We ran DFT (r2SCAN) on MnFe3Al2 (Cmmm) and found that its Al NQCC (absolute value) is 3.33 MHz and its highest Al NQR frequency is 0.998 MHz.
When BaNiSbH2 (P63/mmc) is calculated with DFT (r2SCAN), the Ni NQCC (absolute value) is 0.894 MHz, the highest Ni NQR frequency is 0.447 MHz, the antimony electric field gradient (Vzz) is 1.12 ×10²¹ V/m², the quadrupole asymmetry parameter for antimony is 0.00, the Sb NQCC (absolute value) is 14.7 MHz and the highest Sb NQR frequency is 4.41 MHz.
We ran r2SCAN+rVV10 on IOF3 (P212121) and found that its O NQCC (absolute value) is 10.6 MHz and its highest O NQR frequency is 3.16 MHz.
We ran r2SCAN+rVV10 on C6H9BrN4O (P-1) and found that its Br NQCC (absolute value) is 48.6 MHz and its highest Br NQR frequency is 26.6 MHz.
When Ca2Pt4GaGe3 (P-4m2) is calculated with DFT (r2SCAN), the Ga NQCC (absolute value) is 16.9 MHz and the highest Ga NQR frequency is 8.45 MHz.
We ran r2SCAN+U on KCu3O(SO4)2Cl (Pnma) and found that its Cl NQCC (absolute value) is 15.8 MHz and its highest Cl NQR frequency is 8.03 MHz.
We ran r2SCAN+rVV10 on CsZnGaAs2 (C2/m) and found that its Zn NQCC (absolute value) is 12.7 MHz, its highest Zn NQR frequency is 3.71 MHz, its gallium electric field gradient (Vzz) is 6.81 ×10²¹ V/m², its quadrupole asymmetry parameter for gallium is 0.25, its Ga NQCC (absolute value) is 28.2 MHz and its highest Ga NQR frequency is 14.2 MHz.
When SrPdGaSi2 (I-4m2) is calculated with DFT (r2SCAN), the Pd NQCC (absolute value) is 77.2 MHz, the highest Pd NQR frequency is 23.2 MHz, the gallium electric field gradient (Vzz) is -4.98 ×10²¹ V/m², the quadrupole asymmetry parameter for gallium is 0.00, the Ga NQCC (absolute value) is 20.6 MHz and the highest Ga NQR frequency is 10.3 MHz.
When Cu2MgSiSeS3 (Cm) is calculated with DFT (r2SCAN), the Mg NQCC (absolute value) is 6.28 MHz, the highest Mg NQR frequency is 1.87 MHz, the silicon electric field gradient (Vzz) is 0.111 ×10²¹ V/m², the quadrupole asymmetry parameter for silicon is 0.42, the selenium electric field gradient (Vzz) is 24.8 ×10²¹ V/m² and the quadrupole asymmetry parameter for selenium is 0.05.
We ran DFT (r2SCAN) on MgPdPt4As (P4/mmm) and found that its As NQCC (absolute value) is 27.4 MHz and its highest As NQR frequency is 13.7 MHz.
We ran r2SCAN+rVV10 on ZnICl (Cmmm) and found that its I NQCC (absolute value) is 681 MHz, its highest I NQR frequency is 193 MHz, its chlorine electric field gradient (Vzz) is -11.3 ×10²¹ V/m², its quadrupole asymmetry parameter for chlorine is 0.29, its Cl NQCC (absolute value) is 22.2 MHz and its highest Cl NQR frequency is 11.3 MHz.
We ran DFT (r2SCAN) on Sr6CdHf(BO3)6 (R-3) and found that its B NQCC (absolute value) is 2.63 MHz and its highest B NQR frequency is 1.34 MHz.
We ran DFT (r2SCAN) on Y4RuIn (F-43m) and found that its In NQCC (absolute value) is 181 MHz and its highest In NQR frequency is 30.1 MHz.
When Cs3K2AuSb2 (R-3m) is calculated with r2SCAN+rVV10, the Sb NQCC (absolute value) is 183 MHz and the highest Sb NQR frequency is 54.8 MHz.
When Ba2UTiS6 (C2/m) is calculated with r2SCAN+rVV10, the Ti NQCC (absolute value) is 19.1 MHz and the highest Ti NQR frequency is 4.03 MHz.
We ran r2SCAN+rVV10 on BaCuBi3 (Pmn21) and found that its Cu NQCC (absolute value) is 6.21 MHz and its highest Cu NQR frequency is 3.11 MHz.